DFT results

formula & symmetry & case & method & density of states within about 0.4 eV of the Fermi energy [states/eV per atom] \\
\hline
HfZr4NbN6 & P3m1 & C substituting for N (site 5 of 6), 1 in 18 & DFT-r2SCAN & 0.317 \\